First-principles data

formula	space group	case	functional	calculated lowest direct band-gap energy E$_{dir}$ [eV]
HfCs$_{2}$Cl$_{4}$Br$_{2}$	C2/m	(100)-oriented surface, slab thickness = 19.1 Å	TM	3.881
Zn$_{2}$Cd$_{3}$S$_{2}$Te$_{3}$	Imm2	(100)-oriented surface, slab thickness = 6.4 Å	HSE	1.802
HgAg$_{2}$SiSe$_{4}$	I$\bar{4}$2m	(100)-oriented surface, slab thickness = 5.8 Å	WC	1.366
In2Ga2N3As	P3m1	(11-20) surface, 8.9 Å film	HSE	0.534